First-principles data

(1 1 0) NbVO4 surface (C2/m), O-terminated, with O and V beneath | r2SCAN+U | tensile surface stress averaged over directions 2.0 N/m
(0 0 1) BaAg4Te3 surface (P4/mmm), terminated by half a plane of Ba, with Te beneath, from the bulk band edges | HSE06 hybrid DFT | ionization potential 2.09 eV
cubic Sc2O3, silicon incorporated on the scandium sublattice adjacent to magnesium incorporated on the scandium sublattice | r2SCAN meta-GGA | metastable transition level above valence band (0/-1) 4.54 eV | metastable transition level above valence band (-1/-2) 4.39 eV
ZnBeSi2N4 (I-4), Pm on Zn's site, in the growth that favours it most | r2SCAN with HSE06 band edges (remark: further charges may be stable) | formation energy with Fermi level at valence band top (charge +1) 1.26 eV | formation energy with Fermi level at valence band top (charge 0) 5.97 eV
fergusonite LaNbO4 (C2/c), interstitial La | r2SCAN with HSE06 band edges | zero phonon line (hole capture at charge +2) 3.52 eV | relaxation energy (hole capture at charge +2) 1.10 eV | mean phonon energy (hole capture at charge +2) 59 meV | lower bound on the Huang Rhys factor (hole capture at charge +2) 18.6 | classical barrier to nonradiative capture (hole capture at charge +2) 1.33 eV | emission peak if radiative (hole capture at charge +2) 2.42 eV
(1 0 0) filled skutterudite PrFe4Sb12 surface, terminated by 4 Sb, with 4 Fe beneath and, on the other side, PrSb4-terminated, with 4 Sb beneath | r2SCAN meta-GGA | mean surface energy 0.73 J/m² | mean tensile surface stress averaged over directions 0.1 N/m
Be5Te3Se2 (I-4m2), iodine incorporated on the tellurium sublattice, Wyckoff 4f, x = 0, y = 0.5, z = 0.64, most favourable chemical potentials for this defect | r2SCAN with HSE06 band edges | formation energy with Fermi level in mid gap 1.26 eV
HfO2 (Pca21), Mg on Hf's site next to Ta on Hf's site | r2SCAN meta-GGA | transition level above valence band (-1/-2) 4.27 eV
NiPtSi2 (P21/m), Ni–Pt exchange defect, charge: 0 | r2SCAN meta-GGA | energy to exchange two nearby atoms 0.18 eV
(0 1 0) V5Mo2 surface (C2/m), V5Mo2-terminated, with V5Mo2 beneath | r2SCAN meta-GGA | surface energy 2.81 J/m²
Mn2Br3Cl (C2/m) | r2SCAN+U+rVV10 | net magnetic moment 0.00 μB per atom
(1 1 0) Cs2SiAs2 surface (Ibam), Cs-terminated, with As beneath, from the bulk band edges | HSE06 hybrid DFT (remark: The ionisation energy lies outside the usual range, so it may be wrong) | ionization potential 1.78 eV
(10-11) CaCuAs surface (P63/mmc), terminated by half a plane of Ca, with Cu beneath | r2SCAN meta-GGA | outer atoms move out from slab middle (Ca) -0.39 Å
murdochite-type Ni6MnO8 | r2SCAN+U | formation energy -1.37 eV per atom
α-TeO2 (P41212), native oxygen interstitial, growth conditions giving the lowest defect formation energy | r2SCAN with HSE06 band edges (remark: further charges may be stable) | formation energy with Fermi level at valence band top (charge 0) 2.25 eV | formation energy with Fermi level at valence band top (charge -2) 5.63 eV
columbite MgNb2O6, magnesium antisite on the niobium site | HSE06 hybrid DFT | transition level above valence band (0/-1) 1.66 eV | transition level below conduction band (0/-1) 3.65 eV | transition level above valence band (-1/-2) 1.83 eV | transition level below conduction band (-1/-2) 3.48 eV | transition level above valence band (-2/-3) 2.69 eV | transition level below conduction band (-2/-3) 2.62 eV
AgCd2InS4 (I-42m), missing indium atom | r2SCAN+rVV10 with HSE06 band edges (remark: further charges may be stable) | transition level above valence band (+3/+2) 0.07 eV | transition level below conduction band (+3/+2) 1.70 eV | transition level above valence band (+2/+1) 0.31 eV | transition level below conduction band (+2/+1) 1.45 eV | transition level above valence band (+1/0) 0.59 eV | transition level below conduction band (+1/0) 1.17 eV
(0 0 1) SrVHTeO6 surface (P21/c), H-terminated, with O (out of TeO), O, O, Te (out of TeO) and VO beneath | r2SCAN meta-GGA | surface energy 0.43 J/m²
Sn2Te5 (C2/m) | r2SCAN+rVV10 | exfoliation energy 24.3 meV/Å² | exfoliation energy 144 meV/atom | layer ionisation energy 4.80 eV | layer electron affinity 3.67 eV
Cu2UO2(PO4)2 (C2/m), Cu and U on each other's sites, charge: 0 | r2SCAN meta-GGA (remark: ends as another defect, in which an exchanged atom lies far from the site that it was given) | energy to exchange two nearby atoms 4.45 eV
(2 1 0) ZnSe surface (Fm-3m), ZnSe-terminated, with ZnSe beneath | r2SCAN meta-GGA | work function 5.27 eV [measured: ZnSe (F-43m): work function = 4.84 eV]
Pb2Fe(CN)6 (P-3) | r2SCAN+rVV10 | layer electron affinity 0.84 eV | layer thickness between outermost nuclei 6.07 Å | layer strain when freed 5.5 % | layer spacing in the crystal 5.27 Å | shortest contact between layers 2.85 Å
Sr3ZnPdO6 (R-3c), missing oxygen atom, growth conditions giving the lowest defect formation energy | r2SCAN with HSE06 band edges | formation energy with Fermi level in mid gap 1.58 eV
Y2OS2 (P21/c), native yttrium interstitial | r2SCAN with HSE06 band edges (remark: further charges may be stable) | zero phonon line (electron capture at charge +3) 1.81 eV | relaxation energy (electron capture at charge +3) 0.76 eV | emission peak if radiative (electron capture at charge +3) 1.05 eV | emission width at 300 K (electron capture at charge +3) 0.48 eV